With r²SCAN, we obtain for a Li–C defect pair (Li_i–C_As) in ZB GaAs (charge 0, C3v symmetry, local vibrational mode: the highest of 4, mainly a stretch of Ga-C) a harmonic frequency shift on replacing the defect's ⁷Li with ⁶Li of 1.4 cm-1 and a harmonic isotope shift ν(¹³C) − ν(¹²C) for substitution of the defect C atom of -19.8 cm-1.